Simulation summary

1. Al/Rh-terminated RhAl(110) with adsorbed AlH(CH3)Cl: detailed balance with unit sticking on rev-vdW-DF2 (remark: this method missed its lab check on binding energies) log10 of the desorption rate constant in s⁻¹ at 200 °C -10.2, log10 of the desorption rate constant in s⁻¹ at 300 °C -5.5, log10 of the desorption rate constant in s⁻¹ at 400 °C -2.2
2. H2/Ir(211): detailed balance with unit sticking on optB88-vdW//rev-vdW-DF2 (remark: the same calculation in rev-vdW-DF2 missed its lab check on binding energies; some starts fell apart, so it may be short-lived) log10 of the desorption rate constant in s⁻¹ at 200 °C 11.4, log10 of the desorption rate constant in s⁻¹ at 300 °C 11.4, log10 of the desorption rate constant in s⁻¹ at 400 °C 11.4
3. CH3C(CH2)OH adsorbed on Ru(10-11): detailed balance with unit sticking on optB88-vdW//rev-vdW-DF2 (remark: the same calculation in rev-vdW-DF2 missed its lab check on binding energies) log10 of the desorption rate constant in s⁻¹ at 200 °C 0.6, log10 of the desorption rate constant in s⁻¹ at 300 °C 3.7, log10 of the desorption rate constant in s⁻¹ at 400 °C 5.8
4. adsorbed CH3C(CH2)NH2 on β-phase Mo2N(001) with a mixed Mo–N termination: detailed balance with unit sticking on rev-vdW-DF2 (remark: this method missed its lab check on binding energies) log10 of the desorption rate constant in s⁻¹ at 200 °C -4.8, log10 of the desorption rate constant in s⁻¹ at 300 °C -0.7, log10 of the desorption rate constant in s⁻¹ at 400 °C 2.2
5. C2H6/Rh(211): detailed balance with unit sticking on optB88-vdW//rev-vdW-DF2 (remark: the same calculation in rev-vdW-DF2 missed its lab check on binding energies) log10 of the desorption rate constant in s⁻¹ at 200 °C 10.3, log10 of the desorption rate constant in s⁻¹ at 300 °C 11.0, log10 of the desorption rate constant in s⁻¹ at 400 °C 11.4
6. cyclo[C(CHCH2)CHCHCHCHCH]* on Mo(111): detailed balance with unit sticking on rev-vdW-DF2 (remark: this method missed its lab check on binding energies) log10 of the desorption rate constant in s⁻¹ at 200 °C -15.4, log10 of the desorption rate constant in s⁻¹ at 300 °C -9.3, log10 of the desorption rate constant in s⁻¹ at 400 °C -5.2
7. SiF3N(CH3)2(ads) on NiSi2(111) with Si termination: detailed balance with unit sticking on r²SCAN+rVV10//rev-vdW-DF2 (remark: the same calculation in rev-vdW-DF2 missed its lab check on binding energies) log10 of the desorption rate constant in s⁻¹ at 200 °C 11.8, log10 of the desorption rate constant in s⁻¹ at 300 °C 12.6, log10 of the desorption rate constant in s⁻¹ at 400 °C 13.1
8. cyclo[CH(SiH3)CHCHCHCH] adsorbate on IrSi(011) with Si termination (axes b < a < c): detailed balance with unit sticking on rev-vdW-DF2 (remark: this method missed its lab check on binding energies; some starts fell apart, so it may be short-lived) log10 of the desorption rate constant in s⁻¹ at 200 °C 1.3, log10 of the desorption rate constant in s⁻¹ at 300 °C 4.3, log10 of the desorption rate constant in s⁻¹ at 400 °C 6.4
9. AlH(CH3)2 adsorbed on Al-terminated γ-TiAl(110): detailed balance with unit sticking on rev-vdW-DF2 (remark: this method missed its lab check on binding energies) log10 of the desorption rate constant in s⁻¹ at 200 °C 1.6, log10 of the desorption rate constant in s⁻¹ at 300 °C 4.4, log10 of the desorption rate constant in s⁻¹ at 400 °C 6.3
10. Al/Ni-terminated NiAl(110) with adsorbed C2H2: detailed balance with unit sticking on r²SCAN+rVV10//rev-vdW-DF2 (remark: the same calculation in rev-vdW-DF2 missed its lab check on binding energies) log10 of the desorption rate constant in s⁻¹ at 200 °C -8.5, log10 of the desorption rate constant in s⁻¹ at 300 °C -4.1, log10 of the desorption rate constant in s⁻¹ at 400 °C -1.0
11. SiCl2F2/C54-TiSi2(131) (Si/Ti-terminated, axis convention a < b < c): detailed balance with unit sticking on rev-vdW-DF2 (remark: this method missed its lab check on binding energies) log10 of the desorption rate constant in s⁻¹ at 200 °C 9.9, log10 of the desorption rate constant in s⁻¹ at 300 °C 10.9, log10 of the desorption rate constant in s⁻¹ at 400 °C 11.6
12. Al/Sc-terminated Al3Sc(111) with adsorbed CH3CH2CH3: detailed balance with unit sticking on optB88-vdW//rev-vdW-DF2 (remark: the same calculation in rev-vdW-DF2 missed its lab check on binding energies) log10 of the desorption rate constant in s⁻¹ at 200 °C 11.0, log10 of the desorption rate constant in s⁻¹ at 300 °C 11.6, log10 of the desorption rate constant in s⁻¹ at 400 °C 12.1